According to HSE06, the complex formed by N-site P and Ga-site Be in GaN (ground-state structure at each charge state q) (remark: not checked against measurements) has a change in formation energy at a hydrostatic volume change of -1.5% (charge -1, Fermi level at the valence band top) of 129 meV, a change in formation energy at a hydrostatic volume change of +1.5% (charge -1, Fermi level at the valence band top) of -130 meV, a change in formation energy at -2% biaxial strain in the (001) plane (charge -1, Fermi level at the valence band top) of 192 meV, a change in formation energy at +2% biaxial strain in the (001) plane (charge -1, Fermi level at the valence band top) of -347 meV, a change in formation energy at -1% strain under uniaxial stress along [100] in the most favourable orientation (charge -1, Fermi level at the valence band top) of -25 meV and a change in formation energy at +1% strain under uniaxial stress along [100] in the most favourable orientation (charge -1, Fermi level at the valence band top) of -82 meV.